Relaxed structures from a DFT study of Be on Al's site at the As core of the perfect 60° dislocation in AlAs (F-43m)

They can include metastable forms and reference structures, such as a clean host or a free molecule. Learned potentials proposed many of the starting structures, and made any amorphous part.

The defect in the dipole's cell (Al287As288Be, charge -1), relaxed in r2SCAN:
576
Lattice="18.933 -19.7561 -0.9002 22.6942 19.7561 0.4501 0 0 16.0645" pbc="T T T"
As 24.821 -0.434 -0.269
As 23.02 -3.707 -0.016
Al 18.312 -2.877 -0.028
Al 25.327 -2.868 -0.014
As 20.881 -6.992 0.148
Al 23.188 -6.172 0.12
As 16.078 -3.746 0.066
As 30.356 -3.427 0.149
As 20.668 -16.876 0.213
Al 23.045 -16.043 0.208
As 23.206 -13.571 0.231
Al 25.568 -12.779 0.24
As 25.621 -10.282 0.213
Al 20.939 -9.455 0.213
Al 27.964 -9.445 0.246
As 27.973 -6.921 0.177
Al 16.252 -6.184 0.219
Al 30.309 -5.995 0.237
Al 16.138 -16.05 0.272
As 16.29 -13.595 0.331
Al 18.595 -12.747 0.265
As 18.634 -10.289 0.265
Al 14.066 -9.469 0.391
As 13.996 -7.049 0.398
Be 11.591 -3.043 0.437
Al 32.899 -2.762 0.448
As 11.152 -0.817 0.37
As 11.783 -10.302 0.517
Al 9.472 -6.324 0.628
As 40.479 -0.438 0.614
Al 35.972 0.435 0.649
As 7.155 -7.05 0.736
As 9.584 -3.955 0.74
As 33.577 -0.364 0.708
As 36.523 2.855 0.787
Al 5.18 -2.843 0.89
Al 34.491 7.047 0.906
Al 32.189 3.949 0.954
As 32.172 6.347 1.009
As 5.773 -0.432 1.082
Al 8.248 0.321 1.073
Al 1.227 0.444 1.055
As 8.864 2.754 1.134
As 29.927 3.116 1.069
Al 29.853 10.298 1.112
Al 11.357 3.454 1.244
As 11.332 6.009 1.227
Al 27.584 7.087 1.179
As 13.674 9.454 1.238
As 27.549 9.508 1.204
As 25.33 6.189 1.298
Al 13.661 6.929 1.294
As 20.683 9.448 1.329
Al 16.02 10.274 1.307
Al 22.991 10.292 1.3
As 23.05 12.75 1.333
As 16.09 12.763 1.311
Al 25.359 13.61 1.291
As 16.246 2.84 1.421
Al 25.457 3.744 1.358
As 18.41 6.152 1.365
Al 20.719 6.984 1.356
Al 18.451 13.567 1.352
As 18.658 16.033 1.413
As 25.545 16.063 1.375
Al 21.038 16.884 1.419
As 14.417 -0.53 1.518
As 23.217 2.859 1.456
Al 18.551 3.683 1.451
Al 16.647 0.384 1.63
As 21.356 -0.44 1.713
As 28.265 -0.367 1.727
Al 23.617 0.421 1.699
As 19.511 -3.714 2.002
As 26.62 -3.655 2.037
Al 14.855 -2.93 2.04
Al 21.789 -2.88 1.962
Al 30.254 0.919 2
As 24.402 -6.978 2.142
Al 19.698 -6.169 2.148
Al 28.963 -2.765 2.089
Al 19.555 -16.037 2.228
Al 22.056 -12.744 2.24
As 22.108 -10.274 2.223
Al 24.437 -9.458 2.212
As 17.419 -7.011 2.226
Al 26.728 -6.138 2.163
As 17.22 -16.902 2.268
As 19.727 -13.576 2.266
As 29.124 -10.326 2.271
Al 17.489 -9.457 2.278
As 31.482 -6.89 2.272
As 12.649 -3.795 2.291
Al 15.192 -12.734 2.352
As 15.202 -10.298 2.382
Al 12.85 -6.196 2.411
Al 33.865 -6.138 2.414
Al 10.635 -9.521 2.544
As 34.034 -3.656 2.464
Al 36.473 -2.868 2.526
As 10.607 -7.127 2.604
As 37.027 -0.443 2.646
Al 39.405 0.423 2.631
Al 8.491 -3.129 2.748
Al 6.061 -6.209 2.762
Al 32.656 0.697 2.755
Al 35.521 3.786 2.814
As 6.16 -3.78 2.868
As 33.228 3.064 2.934
As 35.593 6.211 2.894
Al 31.034 7.114 3.038
As 9.029 -0.746 3.107
As 2.303 -0.412 3.057
Al 4.694 0.432 3.079
As 5.247 2.868 3.113
Al 7.684 3.62 3.135
Al 28.776 3.908 3.105
As 31 9.518 3.099
As 7.79 6.117 3.155
As 28.742 6.315 3.169
Al 10.163 6.899 3.217
Al 12.509 10.331 3.229
Al 26.417 10.32 3.227
As 12.661 2.726 3.282
As 14.883 6.127 3.322
Al 24.174 7.011 3.311
As 17.194 9.446 3.322
As 24.129 9.462 3.3
Al 19.524 10.27 3.338
As 26.448 12.755 3.282
Al 21.927 13.581 3.35
Al 13.118 0.251 3.413
As 26.609 2.906 3.368
Al 14.984 3.635 3.391
As 21.891 6.16 3.368
Al 17.212 6.965 3.361
As 19.595 12.738 3.357
As 22.135 16.039 3.418
Al 24.478 16.915 3.395
As 19.765 2.858 3.481
Al 22.044 3.702 3.452
As 17.882 -0.443 3.682
As 24.821 -0.434 3.747
Al 20.147 0.409 3.684
Al 27.045 0.493 3.689
As 23.02 -3.708 4
Al 18.306 -2.879 3.983
Al 25.327 -2.868 4.002
Al 23.189 -6.172 4.136
As 16.065 -3.748 4.069
As 20.667 -16.875 4.229
Al 23.044 -16.043 4.222
As 23.206 -13.571 4.247
As 25.621 -10.282 4.23
Al 20.939 -9.455 4.229
As 20.881 -6.992 4.163
As 27.973 -6.921 4.193
Al 16.256 -6.185 4.233
As 30.356 -3.427 4.165
Al 16.138 -16.05 4.288
As 16.29 -13.595 4.347
Al 25.567 -12.778 4.256
Al 18.595 -12.747 4.282
As 18.634 -10.29 4.281
Al 27.964 -9.445 4.263
Al 30.309 -5.995 4.253
Al 14.065 -9.469 4.401
As 13.995 -7.044 4.398
Al 11.644 -3.028 4.386
As 11.122 -0.641 4.383
As 11.782 -10.302 4.531
Al 32.899 -2.762 4.465
Al 9.469 -6.369 4.634
As 40.479 -0.437 4.63
As 33.576 -0.364 4.724
Al 35.971 0.436 4.665
As 7.145 -7.058 4.75
As 9.457 -3.988 4.758
As 36.523 2.855 4.803
Al 5.184 -2.846 4.896
Al 34.492 7.046 4.921
Al 32.189 3.949 4.97
As 32.172 6.347 5.025
As 5.751 -0.43 5.098
Al 8.199 0.328 5.091
Al 1.226 0.444 5.069
As 8.857 2.753 5.149
As 29.927 3.116 5.085
Al 29.849 10.289 5.127
As 11.332 6.008 5.243
Al 27.583 7.084 5.194
As 27.545 9.505 5.22
Al 11.359 3.453 5.26
As 25.329 6.188 5.314
Al 13.661 6.93 5.31
As 20.683 9.448 5.345
As 13.674 9.454 5.255
Al 16.02 10.275 5.323
Al 22.991 10.292 5.316
As 23.05 12.75 5.348
As 16.09 12.764 5.327
Al 25.359 13.61 5.305
As 16.247 2.84 5.438
Al 25.457 3.742 5.373
As 18.411 6.152 5.381
Al 20.719 6.984 5.372
Al 18.451 13.568 5.368
As 18.658 16.033 5.429
As 25.547 16.063 5.387
Al 21.037 16.884 5.435
As 14.411 -0.53 5.534
As 23.216 2.858 5.472
Al 18.554 3.683 5.467
Al 16.65 0.384 5.644
As 21.357 -0.44 5.73
As 28.265 -0.367 5.743
Al 23.618 0.42 5.715
As 19.507 -3.714 6.015
Al 21.787 -2.881 5.977
Al 30.254 0.919 6.019
As 26.619 -3.655 6.053
Al 14.908 -2.919 6.068
Al 28.963 -2.766 6.105
Al 19.555 -16.037 6.245
As 22.107 -10.274 6.239
Al 24.437 -9.458 6.229
As 17.419 -7.011 6.241
As 24.402 -6.978 6.159
Al 19.698 -6.169 6.163
Al 26.728 -6.138 6.18
As 17.22 -16.902 6.284
As 19.726 -13.576 6.283
Al 22.056 -12.744 6.256
As 29.124 -10.326 6.287
Al 17.489 -9.458 6.294
As 31.483 -6.889 6.288
Al 15.192 -12.733 6.367
As 15.201 -10.295 6.396
Al 12.865 -6.256 6.434
Al 33.865 -6.138 6.43
As 12.727 -3.842 6.419
As 34.034 -3.656 6.48
Al 36.473 -2.868 6.542
Al 10.635 -9.528 6.56
As 10.605 -7.13 6.623
Al 39.405 0.423 6.647
As 37.027 -0.442 6.662
Al 6.059 -6.214 6.78
Al 8.458 -3.11 6.803
Al 32.656 0.697 6.772
Al 35.521 3.786 6.83
As 6.139 -3.781 6.889
As 35.593 6.211 6.91
As 33.228 3.064 6.95
As 9.016 -0.736 7.122
As 2.298 -0.411 7.074
Al 4.684 0.437 7.102
As 5.245 2.87 7.13
Al 28.776 3.908 7.121
Al 31.034 7.112 7.054
As 30.999 9.517 7.115
Al 7.682 3.622 7.153
As 7.789 6.118 7.171
As 28.741 6.315 7.185
Al 10.163 6.898 7.234
Al 12.509 10.331 7.245
Al 26.415 10.318 7.243
As 12.662 2.726 7.301
As 14.883 6.128 7.339
Al 24.174 7.011 7.327
As 17.194 9.445 7.338
As 24.128 9.461 7.316
As 26.445 12.754 7.299
Al 13.13 0.255 7.445
As 26.608 2.906 7.384
Al 14.987 3.636 7.409
As 21.891 6.16 7.384
Al 17.213 6.965 7.377
Al 19.524 10.27 7.354
As 19.595 12.738 7.373
Al 21.927 13.58 7.366
As 22.136 16.039 7.433
Al 24.479 16.914 7.409
As 19.765 2.858 7.498
Al 22.044 3.702 7.468
As 17.881 -0.443 7.697
Al 20.148 0.409 7.7
Al 27.045 0.493 7.706
As 24.821 -0.435 7.763
As 23.017 -3.708 8.016
Al 18.32 -2.877 8.005
Al 25.325 -2.869 8.018
As 16.081 -3.747 8.102
As 20.667 -16.876 8.245
Al 23.044 -16.043 8.241
As 25.621 -10.283 8.246
Al 20.939 -9.455 8.245
As 20.88 -6.992 8.18
As 27.973 -6.922 8.209
Al 23.188 -6.172 8.152
As 30.356 -3.427 8.181
Al 16.138 -16.049 8.304
As 23.206 -13.571 8.263
Al 25.567 -12.779 8.274
Al 18.595 -12.747 8.298
As 18.633 -10.289 8.297
Al 27.964 -9.446 8.279
Al 16.263 -6.188 8.251
Al 30.309 -5.996 8.269
As 16.289 -13.593 8.363
Al 14.069 -9.48 8.423
As 14.005 -7.055 8.431
As 11.116 -0.632 8.391
As 11.782 -10.302 8.549
Al 11.627 -3.014 8.462
Al 32.899 -2.762 8.481
As 40.479 -0.437 8.647
Al 9.467 -6.376 8.658
As 33.577 -0.364 8.74
Al 35.972 0.435 8.681
As 7.143 -7.06 8.768
As 9.45 -3.994 8.781
As 36.523 2.855 8.819
Al 5.173 -2.844 8.921
Al 34.491 7.045 8.938
Al 32.189 3.949 8.986
As 32.172 6.347 9.041
As 5.745 -0.429 9.116
Al 8.191 0.331 9.117
Al 1.225 0.444 9.088
As 29.926 3.116 9.101
Al 29.848 10.287 9.144
As 8.856 2.753 9.165
Al 27.583 7.083 9.211
As 27.544 9.504 9.236
Al 11.36 3.453 9.281
As 11.331 6.007 9.26
As 25.328 6.187 9.33
Al 13.661 6.929 9.327
As 13.674 9.454 9.271
Al 16.02 10.275 9.339
Al 22.991 10.291 9.333
As 16.09 12.764 9.343
Al 25.358 13.609 9.323
Al 25.457 3.742 9.39
As 18.41 6.152 9.397
Al 20.719 6.983 9.389
As 20.683 9.447 9.361
As 23.049 12.749 9.365
Al 18.451 13.568 9.384
As 18.659 16.033 9.446
As 25.54 16.062 9.406
As 16.246 2.84 9.456
As 23.216 2.858 9.489
Al 18.553 3.682 9.484
Al 21.039 16.884 9.451
As 14.412 -0.53 9.558
As 21.356 -0.44 9.746
Al 16.651 0.384 9.662
Al 23.617 0.42 9.731
As 28.265 -0.367 9.759
As 19.508 -3.714 10.04
Al 21.788 -2.88 9.996
Al 30.254 0.919 10.032
As 26.619 -3.656 10.069
Al 14.906 -2.921 10.097
Al 28.963 -2.766 10.121
Al 24.437 -9.458 10.245
As 24.402 -6.978 10.175
Al 19.699 -6.169 10.181
Al 26.728 -6.138 10.195
As 17.22 -16.902 10.3
Al 19.555 -16.037 10.261
As 19.726 -13.576 10.299
Al 22.056 -12.744 10.272
As 22.107 -10.274 10.255
As 29.124 -10.327 10.304
Al 17.489 -9.458 10.311
As 17.419 -7.01 10.262
As 31.482 -6.89 10.304
Al 15.193 -12.734 10.386
As 15.202 -10.296 10.42
Al 33.865 -6.139 10.446
Al 12.865 -6.254 10.461
As 12.725 -3.838 10.469
As 34.034 -3.656 10.496
Al 10.635 -9.528 10.579
As 10.605 -7.13 10.644
Al 36.473 -2.868 10.558
As 37.027 -0.443 10.678
Al 39.405 0.423 10.664
Al 6.059 -6.213 10.8
Al 8.457 -3.11 10.833
Al 32.656 0.697 10.787
Al 35.521 3.786 10.846
As 6.138 -3.781 10.907
As 35.593 6.211 10.927
As 33.228 3.065 10.967
As 9.018 -0.738 11.137
As 2.299 -0.412 11.092
Al 4.686 0.435 11.126
As 5.245 2.869 11.147
Al 28.776 3.907 11.137
Al 31.034 7.112 11.071
As 30.999 9.517 11.132
Al 7.682 3.619 11.173
As 7.789 6.117 11.188
As 28.741 6.315 11.201
As 12.661 2.724 11.32
Al 10.163 6.897 11.252
Al 24.174 7.011 11.344
As 24.128 9.461 11.333
Al 12.508 10.33 11.262
Al 26.415 10.318 11.261
As 26.445 12.754 11.315
As 26.609 2.906 11.4
Al 14.985 3.636 11.428
As 14.883 6.127 11.356
As 21.89 6.159 11.4
Al 17.212 6.965 11.394
As 17.194 9.445 11.355
Al 19.524 10.27 11.37
As 19.595 12.738 11.389
Al 21.926 13.58 11.383
Al 24.479 16.914 11.431
Al 13.136 0.253 11.479
As 19.764 2.858 11.515
Al 22.043 3.702 11.485
As 22.135 16.039 11.451
As 17.878 -0.443 11.716
Al 20.145 0.408 11.716
Al 27.045 0.493 11.722
As 24.821 -0.434 11.779
As 23.02 -3.708 12.032
Al 18.309 -2.878 12.027
Al 25.327 -2.869 12.034
As 16.068 -3.743 12.135
As 20.881 -6.992 12.197
As 27.972 -6.921 12.225
Al 23.189 -6.173 12.168
As 30.356 -3.427 12.197
As 20.667 -16.876 12.262
Al 16.138 -16.05 12.321
Al 23.045 -16.044 12.258
As 23.206 -13.571 12.28
Al 25.568 -12.779 12.29
Al 18.595 -12.747 12.314
As 18.634 -10.29 12.314
As 25.621 -10.282 12.262
Al 20.939 -9.455 12.262
Al 27.964 -9.445 12.295
Al 16.256 -6.184 12.269
Al 30.309 -5.995 12.285
As 16.29 -13.595 12.38
Al 14.066 -9.47 12.444
As 11.119 -0.64 12.405
As 13.998 -7.045 12.461
Al 11.638 -3.026 12.543
Al 32.899 -2.762 12.497
As 11.782 -10.301 12.567
Al 9.469 -6.372 12.684
As 40.479 -0.437 12.663
Al 35.971 0.435 12.697
As 7.144 -7.06 12.786
As 9.447 -3.993 12.806
As 33.576 -0.364 12.756
As 36.523 2.854 12.835
Al 5.183 -2.845 12.947
Al 32.19 3.95 13.003
Al 34.492 7.047 12.954
As 5.757 -0.43 13.134
Al 8.214 0.315 13.149
Al 1.227 0.444 13.106
As 29.927 3.116 13.117
As 32.172 6.348 13.058
As 8.857 2.747 13.182
Al 27.583 7.083 13.227
Al 29.848 10.289 13.162
Al 11.356 3.449 13.3
As 11.331 6.005 13.276
As 25.329 6.187 13.347
Al 13.66 6.927 13.344
As 13.673 9.453 13.287
As 27.545 9.504 13.253
Al 22.991 10.291 13.349
Al 25.359 13.61 13.34
Al 25.457 3.742 13.406
As 18.409 6.151 13.414
Al 20.718 6.983 13.405
As 20.683 9.447 13.378
Al 16.02 10.274 13.356
As 23.05 12.749 13.381
As 16.09 12.763 13.359
Al 18.451 13.567 13.4
As 25.547 16.062 13.424
As 16.244 2.838 13.472
As 23.216 2.858 13.505
Al 18.55 3.681 13.501
As 18.658 16.033 13.462
Al 21.038 16.884 13.468
As 14.403 -0.528 13.585
Al 16.642 0.38 13.68
Al 23.617 0.42 13.747
As 21.356 -0.44 13.762
As 28.265 -0.367 13.775
Al 21.79 -2.88 14.01
As 19.513 -3.714 14.052
As 26.62 -3.655 14.085
Al 14.842 -2.936 14.123
Al 28.963 -2.765 14.137
Al 30.254 0.92 14.051
As 24.402 -6.978 14.191
Al 19.697 -6.169 14.197
Al 26.728 -6.138 14.212
As 17.22 -16.902 14.316
Al 19.555 -16.037 14.277
As 19.727 -13.576 14.315
Al 22.056 -12.744 14.288
As 22.108 -10.274 14.272
As 29.124 -10.326 14.319
Al 17.489 -9.457 14.327
Al 24.437 -9.458 14.261
As 17.418 -7.01 14.276
As 31.482 -6.89 14.32
Al 15.193 -12.734 14.401
As 15.203 -10.298 14.434
Al 12.854 -6.194 14.481
Al 33.865 -6.138 14.462
As 34.034 -3.656 14.512
Al 10.636 -9.519 14.596
As 12.664 -3.793 14.597
Al 36.473 -2.868 14.574
As 10.611 -7.125 14.666
As 37.027 -0.443 14.694
Al 39.405 0.423 14.679
Al 6.059 -6.212 14.819
Al 32.656 0.697 14.804
As 6.151 -3.784 14.929
Al 8.477 -3.12 14.88
Al 35.521 3.786 14.862
As 35.593 6.211 14.943
As 33.228 3.064 14.983
As 2.304 -0.412 15.108
Al 4.694 0.431 15.143
Al 31.034 7.114 15.087
As 31.001 9.519 15.149
As 9.057 -0.754 15.156
As 5.248 2.867 15.163
Al 7.685 3.619 15.187
Al 28.776 3.909 15.154
As 7.79 6.117 15.203
As 28.742 6.316 15.217
As 12.648 2.704 15.335
Al 10.163 6.899 15.266
As 24.129 9.461 15.349
Al 12.508 10.331 15.277
Al 26.416 10.318 15.277
As 26.446 12.753 15.332
As 26.609 2.906 15.416
Al 14.973 3.623 15.442
As 14.879 6.119 15.371
As 21.891 6.16 15.416
Al 17.209 6.961 15.41
Al 24.174 7.011 15.36
As 17.192 9.443 15.371
Al 19.523 10.268 15.386
As 19.594 12.737 15.405
Al 21.926 13.58 15.399
Al 24.479 16.914 15.446
Al 13.077 0.219 15.499
As 19.765 2.858 15.53
Al 22.043 3.702 15.5
As 22.135 16.039 15.466
As 17.88 -0.442 15.731
Al 20.145 0.409 15.732
Al 27.045 0.493 15.738
